DFT results

When the (001) surface of BaWO4 (space group P21/m) (7.3 Å film) is calculated with SOGGA (remark: doubtful: it includes the strain energy of another functional's geometry), the surface energy per unit area is 0.4 J/m².

When the (010) surface of Ta2Nb3Ru (space group Cmmm) (13.6 Å film) is calculated with r²SCAN, the surface energy per unit area is 2.5 J/m².

We ran vdW-DF-cx on the (11-20) surface of Sr2RhGa (space group R3m) (8.6 Å film) (remark: doubtful: it includes the strain energy of another functional's geometry) and found that its surface energy per unit area is 0.9 J/m².

When the (0001) surface of MoRu2 (space group P63/mmc) (13.0 Å film) is calculated with WC (remark: doubtful: it includes the strain energy of another functional's geometry), the surface energy per unit area is 2.4 J/m².

When the (10-10) surface of delafossite YCuO2 (space group R-3m) (4.1 Å film) is calculated with GGA-PBEsol, the surface energy per unit area is 2.0 J/m².

When the (11-20) surface of HgZn2S3 (space group P3m1) (7.8 Å film) is calculated with HSE, the surface energy per unit area is 0.3 J/m².

We ran r2SCAN+rVV10 on the (100) surface plane of titanium ruthenium silicide Ti₂RuSi₂ (space group P4/mbm, No. 127) (12.3 Å film) (remark: doubtful: it includes the strain energy of another functional's geometry) and found that its surface energy per unit area is 2.6 J/m².

We ran r2SCAN+rVV10 on the (100) surface plane of intermetallic NbRhNi (space group Amm2, No. 38) (17.3 Å film) and found that its surface energy per unit area is 2.8 J/m².